Simulation summary

AuSnY2 (Amm2); r2SCAN+rVV10; magnetic moment per atom: 0.00 Bohr magnetons per atom
Ca3O4Zn (P4/mmm); r2SCANh; magnetic moment per atom: 0.00 Bohr magnetons per atom